Calculated properties

| Formula | Space group | System | Theory | Remark | N(E) within ~0.2 eV of EF [states/eV per atom] |
|---|---|---|---|---|---|
| trigonal Ag5 Pd1 Sn2 | P3m1, no. 156 | - | DFT (LDA) | - | 0.324 |
| monoclinic Ag1 La2 Ni1 Zn1 | P21/m, no. 11 | - | r²SCAN+rVV10 | - | 0.756 |
| tetragonal Ag1 Cu1 Ga4 | P4/mmm, no. 123 | (1 0 1) slab, 3.4 Å thick film | DFT-HSE06 | doubtful | 0.353 |
| tetragonal Al4 Ir1 Ni1 Ru4 | P4mm, no. 99 | - | DFT-HSE06 | - | 0.418 |